Simulation summary

Calculations on spinel nickel orthogermanate with r2SCAN+U yield a highest zone-centre line's slope with pressure of 4.88 cm⁻¹ per GPa, a highest zone-centre line's Grüneisen parameter of 1.35, a highest Raman-active line's slope with pressure of 4.88 cm⁻¹ per GPa, a least Grüneisen parameter of a zone-centre line above 50 cm⁻¹ of 0.14, a bulk modulus under hydrostatic pressure of 208 GPa and a highest vibration at Γ, without the longitudinal shift of 755 cm⁻¹.
With r2SCAN+rVV10, we obtain for the (0001) surface of Ca2PCl (space group R-3m) an ionization potential of 4.4 eV.
Calculations on AlSc3C4 (space group No. 71) with DFT (PBEsol) yield an energy of formation of -0.5 eV per atom.
With r2SCAN meta-GGA, we obtain for Zn2GeSiN4 (space group No. 4) an energy of formation of -0.6 eV per atom.